N vacancy with added F near the Al₂SiO₅/GaN(0001) interface, 1.5 Å deep in GaN, interface 1, Ga-face (0001) GaN/Al₂SiO₅
functional: HSE06
remark: one site in one model; its depth differs with its charge; not checked against measurements
binding energy (positive if bound) relative to interstitial F 5.1 Å into the GaN (Fermi level at the CBM of GaN): 2.61 eV

•N≡Ga3 dangling bond with an added F, near the interface of Al₂O₃ on GaN(0001), 1.3 Å deep in GaN, interface 2, N-face (0001̄) GaN/Al₂O₃
functional: r²SCAN
remark: one site in one model; the site was built around H, so may be tight; a lower structure may be missing; the passivant doesn't stay bonded at the defect; the defect moves or rebonds away from this site; its depth differs with its charge; not checked against measurements
binding energy (positive if bound) relative to interstitial F 5.1 Å into the GaN (Fermi level at the CBM of GaN): 1.61 eV